First-principles data

According to r2SCAN+rVV10, the removal of one surface atom as MoO3(g) on O-substituted monolayer MoS₂ with 8.6 S atoms per nm² replaced (1.40 nm² surface cell) (remark: not checked against measurements; an upper bound; its electronic state is in doubt) has a removal energy (at the easiest site found, with any ligands taken from the surface) of 10.88 eV. At the PBEsol ΔSCF on r2SCAN+rVV10 geometries level, a Cl atom (in ClH2Si; bonded to Si; accepting an H bond from O) of the adsorbed product of the step O-H* + SiH2Cl2 → O-SiH2Cl* + HCl on hydroxylated α-Al₂O₃(0001) slab carrying 15.3 bridging OH groups per square nanometer of surface (adsorbate coverage of 0.73 per nm²) (remark: not checked against measurements; the product may have lower forms) shows a core-level Cl 2p3/2 binding-energy shift (relative to Cl bonded to Si in gaseous SiH2Cl2) of -2.19 eV. According to TASK on r2SCAN geometries, heavily doped Si (Fd-3m) with Bi substituting for 0.781% of the host atoms (3.9×10²⁰ cm⁻³) (neutral dopants arranged periodically, fixed undoped r2SCAN cell, without spin-orbit interaction) (remark: the same calculation in HSE06 missed its lab check) has a theoretical change in the band gap on doping (between the host-like band edges) of -0.047 eV. At the ωB97X-D3(BJ) level, the activated complex in the gas-phase protolytic reaction between GeH₄ and HI that yields GeH₃I and H₂ (S = 0 pathway) shows a Ge-H distance (breaking bond) of 1.83 Å, a Ge-H Mayer bond order (breaking bond) of 0.34, a H-I distance (breaking bond) of 2.16 Å, a H-I Mayer bond order (breaking bond) of 0.24, a Ge-I distance (forming bond) of 3.04 Å and a Ge-I Mayer bond order (forming bond) of 0.48.